hydroxylated monoclinic HfO2(-111) surface bearing 2.3 terminal OH and 2.3 bridging OH per nm², reaction O-TiCl3* + H2O → O-TiCl2(OH)* + HCl (co-reactant's ligand exchange; following O-H* + TiCl4 → O-TiCl3* + HCl; the grafted Ti is bonded to two O of the surface), 1.31 nm² cell by r²SCAN+rVV10 (remark: the saddle covers only part of the step) -> zero-point correction to the barrier height measured from the adsorbed reactants -0.05 eV, zero-point correction to ETS − E(separated reactants) 0.06 eV